Computed values

crystal, symmetry, system, method, remark, result
gas-phase dissociative ionization e⁻ + GaMeCl → GaMe⁺ + Cl + 2 e⁻, -, -, PBE0-D3(BJ)//ωB97X-D3(BJ), not checked against measurements, 0 K thermochemical threshold energy 10.74 eV
4H-SiC, P63mc, "Sb_{Si}, 4H polytype, +1 charge state at the silicon h site", HSE06 (partly with r2SCAN force constants) + T-matrix, "not checked against measurements; the defect's scattering is probably a little low; a weak resonance can come from the cell's size; from a small supercell, whose images affect the defect strongly", phonon frequency at the scattering resonance 4.9 THz
S at the Ir(111)/α-quartz SiO2(0001) coincidence interface with O-terminated SiO2, -, "Γ = 1/0.83 atoms/nm², 13:4 interface supercell, twisted by 13.9°, SiO2 lattice strained -0.4% and -0.4%", DFT-PBEsol, "the same calculation in r2SCAN missed its lab check; an idealized interface, with no sites tried inside the SiO2; the partner has distorted; the fracture surfaces are metastable; the bare oxygen-rich face may have a lower form", "free-surface minus interface segregation energy per solute atom (Rice-Wang, negative = embrittling), with the solute on the Ir fracture surface -2.07 eV"
a bilayer of α-In2Se3 (fourfold side down) on α-In2Se3 (fourfold side up) sliding from AcBbA BcCaB to AcBbA CaAbC stacking, -, "at +2% biaxial strain, sites lettered from the bottom, anions in capitals", rev-vdW-DF2, "not checked against measurements; a layer's own planes slip at some shifts, so it may keep its form only by symmetry; sensitive to the choice of valence shells", interlayer binding energy Eb 15.73 meV Å⁻²; peak interlayer shear stress τ_max 337 MPa
amorphous SiBCN with 8 at.% H (Si28B24N54C8H10 model), -, "one CO2 molecule, most stable location in one simulation box, center-to-nearest-atom distance in undisturbed glass: 2.62 Å, shortest contact: O···H 2.07 Å", r2SCAN+rVV10, "not checked against measurements; the glass is a bond-switching model; for the intact gas, which may also react with the glass", "solution energy (relative to the free gas, negative if bound) -0.34 eV; zero-point energy (ZPE) contribution to the energy of solution 0.03 eV"
gas-phase reaction SiI(CH3)3 → SiI(CH3)2 + CH3, -, -, a collision-limit estimate on CCSD(T)//PBE0-D3(BJ) with Lindemann falloff, not checked against measurements, log10 of the upper-bound first-order rate constant (s⁻¹) at 300 °C under 100 Pa of N2 -15.4
"thermally driven ALD of NiSi2 on (111)-oriented, Si-terminated NiSi2 with the pulse sequence Ni(CH2CHCH2)Cp → SiH3N(CH3)2", -, "doses: 10 Pa for 2 s then 100 Pa for 10 s, with 5 s purges", a mean-field microkinetic model on optB88-vdW//rev-vdW-DF2 (worse than guessing on published processes), "this model missed its lab check; growth from the precursor alone may be false; the model has no sink for the precursor's carbon, so any that stays limits growth; self-limited growth, off the film's composition", net growth per cycle (GPC) of Ni at 100 °C 8.6 atoms/nm²; net growth per cycle (GPC) of Si at 100 °C 5.8 atoms/nm²
interface between SiO2 and Si(001), -, "Si dangling bond (backed by three Si, a model of the Pb1 centre) with N in place of the Si near the interface, 0.7 Å deep in Si, measured from interface 2", DFT-HSE06, one site in one model; shallow levels aren't counted, stable charge state throughout the Si band gap 0.00 e
F atom elimination from InHF2 upon gas-phase electron capture to leave the InHF⁻ anion, -, -, CCSD(T)//ωB97X-D3(BJ), not checked against measurements, 0 K thermochemical threshold energy 2.79 eV
HfZrO4, Cmmm, "F_{O}, 4g site, 1 × Hf + 2 × Zr at avg. 2.10 Å", DFT-r2SCAN, -, Bader charge on F for defect charge state q = +1 -0.82 e
zinc-blende AlP, F-43m, "Ta_{Al}, charge state 0, 2 unpaired spins", PBEsol (partly with r2SCAN force constants) + T-matrix, not checked against measurements; leaves out scattering by the defect's spin or reorientation, phonon frequency at the scattering resonance 1.9 THz
gas-phase protolysis Ru(EtCp)(dmpd) + CH3OH → Ru(CH3O)(EtCp) + Hdmpd, -, "Hdmpd: 2,4-dimethyl-1,3-pentadiene, dmpd: 2,4-dimethylpentadienyl", ωB97M-V//ωB97X-D3(BJ), -, Eckart transmission coefficient for the highest-energy transition state at 100 °C 1; Eckart transmission coefficient for the highest-energy transition state at 200 °C 1; Eckart transmission coefficient for the highest-energy transition state at 300 °C 1; Eckart transmission coefficient for the highest-energy transition state at 400 °C 1
rutile TiO2, P42/mnm, "W on Ti's site, charge +1, spin 1/2, about D2h symmetry, nucleus: O with 1 W at 1.92 Å and 2 Ti at 2.05 Å, 1.92 Å from the atom with the most spin, mean of 2 alike", DD-PBE0 on HSE06 geometries, -, isotropic hyperfine interaction with the oxygen-17 nucleus 1.57 MHz; ¹⁷O axial hyperfine parameter b with A∥ = a + 2b 1.11 MHz; ¹⁷O CQ 1.28 MHz; site spin magnetisation (Voronoi-cell integration) -0.005 electrons
an isolated pair of neutral Y and Pd atoms, -, "lowest electronic state found, relative to the separate atoms", scalar-relativistic ωB97M-V, not checked against measurements, pair potential V(r) at r = 0.7 Å 886.3 eV; pair potential V(r) at r = 0.8 Å 531.9 eV; pair potential V(r) at r = 0.9 Å 316.6 eV; pair potential V(r) at r = 1 Å 190.9 eV; pair potential V(r) at r = 1.1 Å 117.1 eV; pair potential V(r) at r = 1.2 Å 72.49 eV
wurtzite-type GaN with boron substituted on 4.17% of the cation sites, -, "(0001) film, +3% biaxial strain, one Ga46B2N48 SQS", DFT-PBEsol, the same calculation in r2SCAN+rVV10 missed its lab check, high-frequency dielectric constant perpendicular to the c axis 6.17; ion-clamped dielectric constant parallel to c 6.12
"α-cristobalite SiO2(101) with 4.9 single silanols per nm², then modified (added HCl: 1.2 per nm²)", -, "recoil ejection of Cl from the surface, kick along the outward normal to the Cl atom, which has no covalent bonds to the surface and is outermost, 1.63 nm² cell at 0 K, one trajectory after a recoil of 6.161 eV", r2SCAN molecular dynamics, -, normal component of the Cl kinetic energy after 8.8 fs 5.81 eV; normal component of the Cl kinetic energy after 19.3 fs 5.08 eV; normal component of the Cl kinetic energy after 28.3 fs 4.50 eV; normal component of the Cl kinetic energy after 38.8 fs 3.96 eV; normal component of the Cl kinetic energy after 49.3 fs 3.55 eV; normal component of the Cl kinetic energy after 61.3 fs 3.19 eV
the Σ13 (510)[001] symmetric tilt grain boundary in CsCl-type NiAl, -, -, LAK + Landauer transport, the same calculation in r2SCAN missed its lab check on pure metals' clean boundaries, specific resistance 0.498 fΩ m²; mean electron reflectance 32.9 %; areal Landauer conductance 0.6607 ×10¹⁵ S/m²
CHC/W(110), -, simulation cell of 1.14 nm² in the surface plane, rev-vdW-DF2, -, "ΔEf per adsorbate at 6.1 nm^-2 vs. CH4(g) and H2(g), mean 1.03 eV; ΔEf per adsorbate at 7.0 nm^-2 vs. CH4(g) and H2(g), mean 1.12 eV"
first transition state in the aqueous cleavage of the Si-N bond of Si(NH2)2-NH in the ring Si(NH2)2NH(SiH2NH) (a cluster model of silicon nitride) by OH⁻, -, "3 further explicit waters, etchant at 1 mol/L, associative path; at this point: Si-O forms and H transfer", ωB97M-V/SMD//B3LYP-D4, -, Si–N(leaving group) Wiberg bond index 0.73; central Si atomic charge (IAO) 1.70 e; IAO-derived partial atomic charge on the N being displaced -1.20 e; WBI of the forming Si–O bond 0.21
amorphous In2O3 containing an H_i defect, -, "structure 1, 180 atoms per cell", DD-PBE0, "a learned potential made the glass; the activation energy is too high, to judge by measurements", long-range Em from the lowest-energy site in the +1 charge state 1.20 eV
wurtzite-type Al0.67Sc0.33N with boron substituted on 8.33% of the cation sites, -, "(0001) film, -2% biaxial strain, one Al28Sc16B4N48 SQS", r2SCAN+rVV10, not checked against measurements, "ε11^S (static, ⊥ c) 10.02; ε∥(0) for E ∥ c at fixed strain 14.63"
antipolar orthorhombic (Pbca) HfO2 with Ca on 3.12% of the cation sites and compensating vacancies on 1.56% of the O sites, -, "clamped to the polar phase's (001) plane at -3% biaxial strain, in its own lowest orientation, one quasi-random Hf31CaO63 cell", DFT-r2SCAN, not checked against measurements, ΔE vs. polar Pca21 film -87.3 meV per formula unit
a free-standing (001) film of 6 cation layers cut from polar orthorhombic (Pca21) ZrO2, -, "polar axis c, with 1 H2O taken up on each face per 27 Å² cell, faces named by its polarization as cut", LDA on r2SCAN+rVV10 geometries, "not checked against measurements; the film left that phase as it relaxed, and what it became depends on the search; sensitive to the arrangement of H", vacuum level difference between the polar faces (positive minus negative) -0.12 eV
amorphous In-Ga-Zn oxide (In:Ga:Zn = 1:1:4), -, "O atom (bonded to 1 In, 2 Ga and 1 Zn; 3.71 Å from the defect) at interstitial H (charge +1; as a hydroxyl; nearest metals Zn at 2.3 Å, Ga at 2.5 Å, Zn at 2.5 Å, In at 2.6 Å and Zn at 2.9 Å)", DFT-r2SCAN, "not checked against measurements; a learned potential made the glass; includes a lasting rearrangement of the glass; without the cell's charged background, about 0.2 eV higher per unit of positive charge; with the core hole its sign may differ", initial-state chemical shift of the O 1s binding energy from its mean in the defect-free film 0.35 eV; initial-state oxygen 1s core-electron binding energy minus that of the same atom without the defect 0.08 eV